Simulation summary

crystal  space group  system  theory  result
HfTiSiGe  Pm  (0 1 0)-oriented surface, t_film = 16.5 Å  PBEsol  calculated band gap 0.00 eV
Ni2GeSi  P21  (1 0 0)-oriented surface, t_film = 4.7 Å  PBE  mean distance to the nearest neighbour 2.351 Å; distance between the film's outermost nuclei 3.277 Å; shortest distance between two atoms 2.285 Å